Computed values

Crystal, Symmetry, Case, Method, Result
BaPd2SbBi, Pmm2, "(010) surface, 17.1 Å film", DFT-PBE, average nearest-neighbor distance 2.867 Å; z_max − z_min of the slab's atomic positions 15.21 Å; shortest interatomic contact 2.643 Å
ordered BiSbTe0.5Se2.5, -, nanosheet, DFT-PBE, average nearest-neighbor distance 2.898 Å; vertical distance between the top and bottom atoms 7.235 Å; unit-cell edge length a 4.166 Å; lattice constant b 7.217 Å; mean interatomic distance between tellurium and its 3 nearest neighbouring atoms 3.138 Å; mean interatomic distance between selenium and its 3 nearest neighbouring atoms 2.898 Å
Al3P2As(100) surface, "I-4m2, no. 119", slab thickness = 5.9 Å, DFT-PBE, average nearest-neighbor distance 2.383 Å; z_max − z_min of the slab's atomic positions 4.507 Å; shortest interatomic contact 2.349 Å
HfTi4N5, Immm, "(001) surface, 22.9 Å film", DFT-PBE, average nearest-neighbor distance 2.099 Å; z_max − z_min of the slab's atomic positions 21.34 Å; shortest interatomic contact 2.007 Å
niobium pentoxide(010) surface, "Pmmn, no. 59", slab thickness = 13.0 Å, DFT-r2SCAN, average nearest-neighbor distance 1.860 Å; z_max − z_min of the slab's atomic positions 11.02 Å; shortest interatomic contact 1.780 Å
Ta2TiC3 (tantalum titanium carbide), "P-3m1, no. 164", "(10-10) surface, slab thickness = 8.2 Å", DFT-PBE, average nearest-neighbor distance 2.068 Å; z_max − z_min of the slab's atomic positions 6.888 Å; shortest interatomic contact 2.013 Å
intermetallic NiCuZn2(110) surface, "P4/mmm, no. 123", slab thickness = 5.8 Å, DFT-PBE, average nearest-neighbor distance 2.492 Å; z_max − z_min of the slab's atomic positions 4.006 Å; shortest interatomic contact 2.421 Å
In3N2As(100) surface, "Imm2, no. 44", slab thickness = 7.5 Å, DFT-PBEsol, average nearest-neighbor distance 2.190 Å; z_max − z_min of the slab's atomic positions 6.948 Å; shortest interatomic contact 2.064 Å
ordered Ta0.2Nb0.8Ru(100) surface, "C2/m, no. 12", slab thickness = 6.6 Å, DFT-r2SCAN, average nearest-neighbor distance 2.586 Å; z_max − z_min of the slab's atomic positions 5.069 Å; shortest interatomic contact 2.518 Å
WSeTe, "Pm, no. 6", "nanosheet, 2-layer slab", r2SCAN+D3(BJ), average nearest-neighbor distance 2.593 Å; vertical distance between the top and bottom atoms 10.61 Å; avg. interlayer spacing 6.904 Å
alpha-cadmium sulfate(100) surface, -, slab thickness = 13.2 Å, DFT-PBE, average nearest-neighbor distance 1.619 Å; z_max − z_min of the slab's atomic positions 12.25 Å; shortest interatomic contact 1.480 Å
intermetallic Fe2Ni3, -, "film with its surfaces parallel to the (001) planes, around 13 Å thick, {110} surface in the parent cubic setting, substitutional Co on the outermost Ni sites", DFT-PBE, average nearest-neighbor distance 2.464 Å; vertical distance between the top and bottom atoms 11.25 Å; nearest-neighbour distance from a substitution site to the rest of the slab 2.442 Å